Calculated properties

1. PbSi7C3Ge5 in R3m, at 12 GPa: DFT-r2SCAN volumetric strain -9.868 %
2. Sm2YMn4Sn4 in Immm: DFT-r2SCAN total magnetic moment per atom 2.5 Bohr magnetons per atom